First-principles data

Calculations on Al₂Ga₂B₂Sb₃P₃ [#5] with LAK (remark: doubtful: it includes the strain energy of another functional's geometry) yield a formation energy referenced to the Imm2 phases of GaAlBP₃ and GaAlBSb₃ of 70.36 meV atom⁻¹.